DFT results

Crystal & Space group & Case & Functional & Remark & Result & experiment \\
\hline
Ti3SnC & Pm-3m & on the lattice of Ti3AlC & HSE06 & - & calculated band gap 0.0 eV & - \\
W2Si & P-31m & +2% biaxial strain in the (0001) plane & r²SCAN & - & lattice constant a 5.957 Å; lattice constant c 5.264 Å; density 12.19 g/cm³; mean distance to the nearest neighbour 2.437 Å; shortest distance from W to its first shell of neighbours 2.415 Å; longest distance from W to its first shell of neighbours 2.501 Å & - \\
chalcopyrite AgGaS$_2$ & #122 & (100)-plane biaxial strain: +3.6% & r²SCAN & - & onset of strong absorption (10 per μm) 2.812 eV; reflectance at 589 nm 22.30 %; refractive index at 589 nm 2.780; refractive index at 193 nm 2.468; extinction coefficient at 193 nm 1.536 & unstrained AgGaS2 (chalcopyrite, I-42d): refractive index = 2.4 \\
Fe3Pd2Pt4Ni3 & P2/m & - & HSE06 & - & density of states within about 0.4 eV of the Fermi level 0.298 states/eV per atom; spin polarisation near the Fermi level -28.72 %; largest spin moment on one atom 3.692 μB & - \\
Y$_2$Cr$_2$C$_3$ & #12 & (001) in-plane biaxial strain of +2%, no out-of-plane cell relaxation & r2SCAN+rVV10+SOC & - & density of states within about 0.2 eV of the Fermi level 0.650 states/eV per atom & - \\
TaW$_2$Se$_4$Te$_2$ & #156 & - & r²SCAN & doubtful: it includes the strain energy of another functional's geometry & energy of formation -0.5 eV per atom & - \\
Ti$_4$Mn & #87 & - & HSE06 & - & density of states within about 0.2 eV of the Fermi level 0.744 states/eV per atom; shear modulus (Hill average) 60.45 GPa; Young's modulus (Hill average) 158.4 GPa; elastic constant C11 229.6 GPa; elastic constant C12 108.3 GPa; elastic constant C13 68.93 GPa & - \\
ordered Y$_3$Ru$_2$Zn$_{0.5}$Cd$_{0.5}$ & #123 & at 3 GPa & GGA-PBEsol & - & density of states within about 0.4 eV of the Fermi level 0.607 states/eV per atom & - \\
ScSiIO$_6$ & #149 & - & GGA-PBEsol & doubtful: two programs disagree under PBEsol & calculated smallest direct gap 1.859 eV & - \\
TiPtSe$_2$Te$_2$ & #156 & uniaxial strain ε = -3% along [1$\bar{1}$00] & r2SCAN+D3(BJ) & - & volume 24 Å³ per atom & - \\
Mn$_4$FeRu$_3$Ni$_4$Ga$_4$ & #215 & uniaxial strain ε = -0.75% along [111] & CHGNet 0.3.0 (machine-learned potential) & - & volume 13 Å³ per atom & - \\
TaWSn$_2$S$_8$ & #156 & - & LDA & doubtful: it includes the strain energy of another functional's geometry & energy of formation -0.6 eV per atom & - \\
TiRuPt$_2$Si$_5$ & #156 & - & PET-OMat-S (machine-learned potential) & - & energy of formation -0.5 eV per atom & - \\
C$_3$H$_9$In & #86 & - & DD-r2SCANH+SOC & - & calculated smallest direct gap 6.261 eV & - \\
ordered Cs$_{0.5}$K$_{1.5}$S & #115 & - & r²SCAN & without LO-TO splitting & top optical phonon 184 cm⁻¹ & - \\
Pt$_{16}$BiP & #12 & - & PET-OMat-S (machine-learned potential) & - & volume 16 Å³ per atom & - \\
ordered Zr$_{0.5}$Hf$_{0.5}$PdSi$_2$ & #6 & - & GGA-PBEsol & - & mean distance from the Hf site to its 7 nearest neighbours 2.685 Å & - \\
Ti$_2$GaN & #166 & - & r²SCAN & - & energy of formation -1.3 eV per atom & - \\
BaTa$_2$S$_6$ & #12 & (100) in-plane biaxial strain of +2%, no out-of-plane cell relaxation & HSE06 & doubtful & hole mass (harmonic mean over directions) 0.650 m_e & - \\
Ta$_2$Ir$_5$RuGe$_4$ & #139 & - & TM & - & density of states within about 0.4 eV of the Fermi level 0.434 states/eV per atom & - \\
HfZr$_2$S$_5$Te & #1 & P1 site ordering, fraction of unlike pairs = 44% & LDA & doubtful: it includes the strain energy of another functional's geometry & energy of formation -1.7 eV per atom & - \\
B$_2$Al$_2$P$_3$Sb & #8 & - & MACE-MPA-0+D3(BJ) (machine-learned potential) & - & lowest optical phonon at the zone centre (negative if imaginary) 104.9 cm⁻¹ & - \\
Ca$_2$N$_2$S & #15 & - & vdW-DF2 & - & density of states within about 0.4 eV of the Fermi level 0.534 states/eV per atom & - \\
YScCSe & #186 & - & HSE06 & - & lowest optical phonon at the zone centre (negative if imaginary) 82.14 cm⁻¹ & - \\